Task: estimate the r2SCAN result for ScNb2Os4Al (P4/mmm).
Answer: bulk modulus 256 GPa

Task: estimate the r2SCAN+rVV10 result for B9C2N9 (Cm).
Answer: bulk modulus 146 GPa

Q: What does r2SCAN give for triclinic La7Cu8RhO16 (P-1)?
A: The bulk modulus is 84 GPa.

Task: estimate the r2SCAN result for TcSi23O48 (C2).
Answer: bulk modulus 35 GPa